Calculated properties

initially bare Si(100), with buckled dimers (p(2×2)), then modified (added Cl: 10.2 per nm²), recoil ejection of Cl from the surface, kick along the outward normal to the Cl atom, which has 1 Cl-Si bond to the surface and is outermost, 1.18 nm² cell at 0 K, one trajectory after a recoil of 3.683 eV, the departing fragment being the kicked atoms with any ligands that hung on them, less any that have broken away
functional: r2SCAN molecular dynamics
retarding force on the leaving fragment at 13.4 fs: 2.01 eV/Å
retarding force on the leaving fragment at 25.2 fs: 2.46 eV/Å
retarding force on the leaving fragment at 46.36 fs: 2.57 eV/Å
retarding force on the leaving fragment at 81.38 fs: -0.60 eV/Å
retarding force on the leaving fragment at 152.93 fs: -0.73 eV/Å
retarding force on the leaving fragment at 220.49 fs: 0.83 eV/Å

bare a-HfO2 surface, recoil ejection of Hf from the surface, kick along the outward normal to the Hf atom, which has 5 Hf-O bonds to the surface and lies 1.85 Å below the highest atom, 1.19 nm² cell at 0 K, one trajectory after a recoil of 19.41 eV, the departing fragment being the kicked atoms with any ligands that hung on them, less any that have broken away
functional: r2SCAN molecular dynamics
remark: may be off, as the trajectory didn't conserve energy well; a learned potential made the glass
retarding force on the leaving fragment at 13.03 fs: 5.86 eV/Å
retarding force on the leaving fragment at 23.82 fs: 7.47 eV/Å
retarding force on the leaving fragment at 38.51 fs: 7.75 eV/Å
retarding force on the leaving fragment at 54.97 fs: 4.66 eV/Å
retarding force on the leaving fragment at 72.49 fs: 5.19 eV/Å
retarding force on the leaving fragment at 98.27 fs: 3.60 eV/Å

Cl/Al(110) at a coverage of 13.3 atoms/nm², recoil ejection of AlCl from the surface, kick along the outward normal to the group fragment of 1 Al and 1 Cl as a whole with ligands that it shared with its neighbours, which has 6 Al-Al and 1 Cl-Al bonds to the surface and whose Al lies 5.69 Å below the highest atom, 0.90 nm² cell at 0 K, one trajectory after a recoil of 6.039 eV, the departing fragment being the kicked atoms with any ligands that hung on them, less any that have broken away
functional: r2SCAN molecular dynamics
remark: may be off, as the trajectory didn't conserve energy well
retarding force on the leaving fragment at 1067.74 fs: 0.06 eV/Å
retarding force on the leaving fragment at 1098.91 fs: 0.29 eV/Å
retarding force on the leaving fragment at 1145.66 fs: 0.65 eV/Å

fluorinated m-ZrO2 (001) bearing 7.5 bridge-bonded F per nm², recoil ejection of ZrF from the surface, single trajectory, E_recoil = 12.28 eV, ZrF with its bridging ligands kicked collectively along the outward normal, 4 Zr–O + 1 Zr–F + 1 F–Zr bonds to the surface, Zr depth 1.14 Å below the top atom, cell area 1.07 nm², 0 K, leaving fragment = kicked atoms + ligands still attached − any lost
functional: r2SCAN molecular dynamics
remark: may be off, as the trajectory didn't conserve energy well
retarding force on the leaving fragment at 13.1 fs: 5.80 eV/Å
retarding force on the leaving fragment at 24.33 fs: 4.57 eV/Å
retarding force on the leaving fragment at 39.8 fs: 3.84 eV/Å
retarding force on the leaving fragment at 56.89 fs: 3.50 eV/Å
retarding force on the leaving fragment at 79.88 fs: 3.15 eV/Å
retarding force on the leaving fragment at 111.5 fs: 2.55 eV/Å